LaPd2Ga3 in P6/mmm
functional: DFT-r2SCAN
median phonon energy weighted by contribution to the resistivity at 77 K: 10 meV

Ag₂MnGeS₄ in I4̄
functional: r2SCAN and HSE06
maximum longitudinal piezoelectric stress coefficient: 0.32 C/m2
highest longitudinal piezoelectric charge constant d: 8.2 pC/N
largest shear piezoelectric strain coefficient: 18.6 pC/N
magnitude of the hydrostatic piezoelectric coefficient dh: 0.0 pC/N
piezoelectric voltage constant g33 maximized over crystal orientation: 105 mV m/N
maximum k_t²: 1.5 %

BaBr2·2H2O in C2/c
functional: DFT-r2SCAN
Frohlich constant for electrons: 3.38
electron polaron binding energy: 80 meV
polaron effective mass m*p (electron): 0.73 mₑ
Fröhlich coupling constant α for holes: 8.42
average LO phonon energy: 23 meV

CuGeO₃ in R3̄, at 600 K
functional: DFT-r2SCAN
a-axis lattice thermal conductivity of a single 100 nm grain: 1.4 W/m·K
κL along b in a single 100 nm grain: 1.4 W/m·K
single-grain lattice thermal conductivity κl (c axis, 100 nm grain): 1.6 W/m·K